DFT results

When Ta substituting for W at the (114)[1-10] symmetric tilt grain boundary in C11b WSi2 (one solute atom per 0.82 nm²) is calculated with RPBE (remark: not checked against measurements), the Rice-Wang ΔW$_{sep}$ per solute, most favorable free-surface site on either side of the fracture (< 0 embrittling) is -0.06 eV.

We ran DFT (r2SCAN) on Li at the Σ9 (114)[1-10] symmetric tilt grain boundary in bcc Mo (one solute atom per 0.84 nm²) (remark: only its sign was checked against measurements) and found that its Rice-Wang ΔW$_{sep}$ per solute, most favorable free-surface site on either side of the fracture (< 0 embrittling) is -1.54 eV and its change in work of separation per unit area (solute at its most stable site on either fracture surface) is -0.29 J m⁻².